First-principles data

| Crystal | Symmetry | System | Method | Density of states within about 0.2 eV of the Fermi level [states/eV per atom] |
|---|---|---|---|---|
| monoclinic Mg$_2$GaGe (magnesium gallium germanide) | P2$_1$/m | (0 1 0)-oriented surface, 6.0-Å-thick slab | SOGGA | 0.322 |